MnPdNi6 (space group P-6m2) was studied in PET-OMat-S (machine-learned potential), where its Voigt–Reuss–Hill shear modulus equals 69.36 GPa, its E_VRH equals 184.7 GPa, its C11 equals 290.9 GPa, its C12 equals 144.7 GPa, its C13 equals 113.3 GPa and its C33 equals 319.4 GPa.
Within PET-OMAD-S (machine-learned potential), Be2SnPbBi4 (space group #82) is found to have a Voigt–Reuss–Hill shear modulus of 17.97 GPa, an E_VRH of 47.19 GPa, a C11 of 57.45 GPa, a C12 of 35.41 GPa, a C13 of 33.96 GPa and a C33 of 57.21 GPa.
Within PET-OMat-S (machine-learned potential), PtNi6Au (space group #123) is found to have a Voigt–Reuss–Hill shear modulus of 77.99 GPa, an E_VRH of 206.9 GPa, a C11 of 267.2 GPa, a C12 of 165.5 GPa, a C13 of 164.6 GPa and a C33 of 262.6 GPa.
ZrRhAl (space group P-62m) was studied in PET-OMAD-S (machine-learned potential), where its Voigt–Reuss–Hill shear modulus equals 45.77 GPa, its E_VRH equals 124.4 GPa, its C11 equals 206.7 GPa, its C12 equals 108.5 GPa, its C13 equals 133.7 GPa and its C33 equals 164.3 GPa.
Within PET-OMat-S (machine-learned potential), Nb5Mn (space group #65) is found to have a Voigt–Reuss–Hill shear modulus of 24.88 GPa, an E_VRH of 71.36 GPa, a ν (Hill average) of 0.434, a polycrystalline longitudinal sound velocity of 5.042 km s⁻¹, a polycrystalline transverse sound velocity of 1.720 km s⁻¹ and a Debye temperature from elastic constants of 226.1 K.
Au6Si (space group P4/mmm) was studied in PET-OMat-S (machine-learned potential), where its Voigt–Reuss–Hill shear modulus equals 18.66 GPa, its E_VRH equals 53.31 GPa, its C11 equals 140.3 GPa, its C12 equals 116.2 GPa, its C13 equals 113.3 GPa and its C33 equals 151.1 GPa.
LaW2SiGeC (space group #99) was studied in PET-OMat-S (machine-learned potential), where its Voigt–Reuss–Hill shear modulus equals 87.23 GPa, its E_VRH equals 220.7 GPa, its C11 equals 349.0 GPa, its C12 equals 73.13 GPa, its C13 equals 85.42 GPa and its C33 equals 238.7 GPa.
W2RuCo2Si4 (space group P3m1) was studied in PBEsol, where its Voigt–Reuss–Hill shear modulus equals 89.10 GPa, its E_VRH equals 235.0 GPa, its C11 equals 346.6 GPa, its C12 equals 170.3 GPa and its C13 equals 135.7 GPa.
AuInGeSe4 (space group #82) was studied in WC, where its Voigt–Reuss–Hill shear modulus equals 15.68 GPa, its E_VRH equals 41.49 GPa, its C11 equals 54.08 GPa, its C12 equals 36.26 GPa and its C13 equals 30.46 GPa.
CePdSi (space group #194) was studied in SevenNet-0 (machine-learned potential), where its Voigt–Reuss–Hill shear modulus equals 23.71 GPa, its E_VRH equals 65.98 GPa, its C11 equals 159.2 GPa, its C12 equals 116.7 GPa, its C13 equals 76.54 GPa and its C33 equals 104.3 GPa.
CaTiSeO6 (space group #149) was studied in SevenNet-l3i5 (machine-learned potential), where its Voigt–Reuss–Hill shear modulus equals 45.55 GPa, its E_VRH equals 119.0 GPa, its C11 equals 224.0 GPa, its C12 equals 111.1 GPa, its C13 equals 51.21 GPa and its C33 equals 120.2 GPa.
BaAg2PbSi (space group #107) was studied in PET-OMat-S (machine-learned potential), where its Voigt–Reuss–Hill shear modulus equals 21.82 GPa, its E_VRH equals 57.03 GPa, its C11 equals 85.08 GPa, its C12 equals 22.39 GPa, its C13 equals 40.94 GPa and its C33 equals 63.34 GPa.
Within rVV10, C12H14N2O2Te4 (space group #14) is found to have a Voigt–Reuss–Hill shear modulus of 4.55 GPa, an E_VRH of 12.16 GPa and a ν (Hill average) of 0.337.
SrScAgTe3 (space group #63) was studied in r2SCAN, where its Voigt–Reuss–Hill shear modulus equals 16.28 GPa, its E_VRH equals 43.17 GPa, its ν (Hill average) equals 0.326, its polycrystalline longitudinal sound velocity equals 3.282 km s⁻¹ and its polycrystalline transverse sound velocity equals 1.668 km s⁻¹.
Within PET-MAD-S 1.6 (machine-learned potential), Sr2Pb2Mg2P2BiSb (space group Cm) is found to have a Voigt–Reuss–Hill shear modulus of 19.55 GPa, an E_VRH of 48.89 GPa, a ν (Hill average) of 0.250, a polycrystalline longitudinal sound velocity of 3.162 km s⁻¹, a polycrystalline transverse sound velocity of 1.825 km s⁻¹ and a Debye temperature from elastic constants of 196.0 K.
Within GFN1-xTB (tight binding), Pt7Sn (space group #225) is found to have a Voigt–Reuss–Hill shear modulus of 16.83 GPa, an E_VRH of 49.15 GPa, a C11 of 235.5 GPa, a C12 of 189.6 GPa, a C44 of 13.66 GPa and a ν (Hill average) of 0.460.